Computed values

RuPtAgAl6 (space group P4mm) by GGA-PBEsol -> theoretical band-gap energy 0.00 eV
A15 Cr3Ge, gallium replacing germanium, with 12.5% gallium by LAK -> mean density of states in a window of roughly ±0.4 eV centred on EF 0.737 states/eV per atom
Sc2RuZn4 (space group P4/nmm), (100) slab, 6.7 Å thick by r²SCAN -> mean density of states in a window of roughly ±0.2 eV centred on EF 0.439 states/eV per atom
SrCaNH (space group Imma) by HSE -> theoretical band-gap energy 2.29 eV